Computed values

HSE06 run on tetragonal FeTaO4 (I-4m2, no. 119), -1.2% biaxial strain in the (001) plane finished: volume = 12 Å³/atom